| Crystal | Space group | Method | Activation energy for hole hopping [eV] |
|---|---|---|---|
| orthorhombic calcium zirconate | Pnma | r²SCAN | 0.26 |